Computed values

Formula  Space group  System  Method  Remark  Result
orthorhombic Nb2ZrMoO8  Pmm2  -  PW91  -  D(E) averaged from about 0.4 eV below to about 0.4 eV above E_F 0.830 states/eV per atom
tetragonal InNaO  P4/mmm  -  r²SCAN  -  D(E) averaged from about 0.4 eV below to about 0.4 eV above E_F 0.226 states/eV per atom
monoclinic SnSi5Ge5C  Pm  ε_[100] = +2%, uniaxial  GFN1-xTB (tight binding)  -  D(E) averaged from about 0.4 eV below to about 0.4 eV above E_F 0.153 states/eV per atom; E_strain 2.386 meV/atom; tension-positive uniaxial stress 1.776 GPa
monoclinic ZrTa2Nb3N6  Cm  ε_[001] = -1.5%, uniaxial  PBEsol  -  D(E) averaged from about 0.4 eV below to about 0.4 eV above E_F 0.272 states/eV per atom; E_strain 3.857 meV/atom; tension-positive uniaxial stress -7.873 GPa
Pt2HgSe3  P-3m1  -  r²SCAN  -  D(E) averaged from about 0.4 eV below to about 0.4 eV above E_F 0.149 states/eV per atom
orthorhombic CaTi2O4  Cmcm  ε_[010] = +1.6%, uniaxial  r²SCAN  -  D(E) averaged from about 0.4 eV below to about 0.4 eV above E_F 0.403 states/eV per atom
orthorhombic Zr3Nb2WN6  Cmmm  -  PBEsol  -  D(E) averaged from about 0.4 eV below to about 0.4 eV above E_F 0.453 states/eV per atom
orthorhombic ordered Sn0.5Ge0.5Te2  Cmc21  +0.75% biaxial strain parallel to (010)  LDA  -  D(E) averaged from about 0.4 eV below to about 0.4 eV above E_F 0.423 states/eV per atom
orthorhombic W2SO9  Cmmm  -  RPBE  doubtful  D(E) averaged from about 0.4 eV below to about 0.4 eV above E_F 0.171 states/eV per atom
trigonal AuAgSn2  P3m1  -  SCAN  -  D(E) averaged from about 0.4 eV below to about 0.4 eV above E_F 0.343 states/eV per atom
trigonal TaMoTe4  P-3m1  -  LDA  doubtful  D(E) averaged from about 0.4 eV below to about 0.4 eV above E_F 0.436 states/eV per atom
monoclinic ordered Mo0.375W0.625N  C2/m  -  r²SCAN  doubtful: the cells may differ in a second way, such as a distortion that only some of them made, so their differences needn't come from the stated change  D(E) averaged from about 0.4 eV below to about 0.4 eV above E_F 0.414 states/eV per atom
trigonal Sr3Hf2TaO9  P-3m1  -  PBE  -  D(E) averaged from about 0.4 eV below to about 0.4 eV above E_F 0.177 states/eV per atom
monoclinic vanadium(III) oxyfluoride  P21/c  -  PBE  -  D(E) averaged from about 0.4 eV below to about 0.4 eV above E_F 0.280 states/eV per atom; spin polarisation of the electronic states near the Fermi level 99.37 %; max. atomic spin moment m_s 1.675 μB
orthorhombic NbReS2Te2  Pmn21  ε_biax = +2.4% in the (001) plane, all other strains zero  r²SCAN+rVV10  -  D(E) averaged from about 0.4 eV below to about 0.4 eV above E_F 0.380 states/eV per atom
GeBiSbTe4  C2/m  -1.6% biaxial strain in the (001) plane  PBEsol  doubtful: the average over energy may be far from the value at the Fermi level itself, and can even change the other way  D(E) averaged from about 0.4 eV below to about 0.4 eV above E_F 0.443 states/eV per atom
WS2  Pa-3  at 0.5 GPa  LDA  -  D(E) averaged from about 0.4 eV below to about 0.4 eV above E_F 1.024 states/eV per atom
hexagonal Sr2Pt5Cd5  P-6m2  -  AM05  -  D(E) averaged from about 0.4 eV below to about 0.4 eV above E_F 0.410 states/eV per atom
orthorhombic Ti3TaSi8  C222  -  PBEsol  -  D(E) averaged from about 0.4 eV below to about 0.4 eV above E_F 0.280 states/eV per atom
tetragonal ScTi3Al12  P4mm  -  r²SCAN  -  D(E) averaged from about 0.4 eV below to about 0.4 eV above E_F 0.321 states/eV per atom
RuCo2NiSi8  Cmmm  at 7.5 GPa  PBE  -  D(E) averaged from about 0.4 eV below to about 0.4 eV above E_F 0.310 states/eV per atom
Chevrel-phase NaMo6Se8  -  -1.2% biaxial strain parallel to (0001)  PBEsol  -  D(E) averaged from about 0.4 eV below to about 0.4 eV above E_F 0.541 states/eV per atom; E_strain 1.881 meV/atom; half-trace of the in-plane stress tensor (compression negative) -1.155 GPa
orthorhombic Al3O4  Imma  -  PBEsol  -  D(E) averaged from about 0.4 eV below to about 0.4 eV above E_F 0.176 states/eV per atom
trigonal Sb3B5N8  P3m1  -  PBE+D4  -  D(E) averaged from about 0.4 eV below to about 0.4 eV above E_F 0.090 states/eV per atom
trigonal CuAl5  P-3m1  using the TiAl5 cell parameters  PBEsol  -  D(E) averaged from about 0.4 eV below to about 0.4 eV above E_F 0.382 states/eV per atom
monoclinic HfWN2  C2/m  -  r²SCAN  -  D(E) averaged from about 0.4 eV below to about 0.4 eV above E_F 0.303 states/eV per atom
Nb2WMoSe8  Pmm2  -2.25% uniaxial strain along [001]  PBE+D3(BJ)  doubtful: the average over energy may be far from the value at the Fermi level itself, and can even change the other way  D(E) averaged from about 0.4 eV below to about 0.4 eV above E_F 0.481 states/eV per atom
cubic MgZn4O8  F-43m  -  PBE  doubtful  D(E) averaged from about 0.4 eV below to about 0.4 eV above E_F 1.242 states/eV per atom
cubic praseodymium chromite  Pm-3m  -  PBEsol  doubtful  D(E) averaged from about 0.4 eV below to about 0.4 eV above E_F 1.415 states/eV per atom
trigonal NbMo2N3  P-3m1  -  r²SCAN  -  D(E) averaged from about 0.4 eV below to about 0.4 eV above E_F 0.429 states/eV per atom
trigonal ordered Sb2Se0.5S0.5  P-3m1  using the Bi4SeS cell parameters  LDA  doubtful  D(E) averaged from about 0.4 eV below to about 0.4 eV above E_F 0.461 states/eV per atom
trigonal ordered HfS0.5Se0.5Te  P3m1  P3m1 atomic arrangement with 40% mixed pairs  PBE+D3(BJ)  -  D(E) averaged from about 0.4 eV below to about 0.4 eV above E_F 0.224 states/eV per atom; energy per atom referenced to the P3m1-ordered phase with 20% unlike pairs -1.079 meV/atom